Computed values

hcp Mg [P63/mmc], (10-10) surface, 16.5 Å film by DFT-PBEsol → N(E) within ~0.2 eV of EF 0.490 states/eV per atom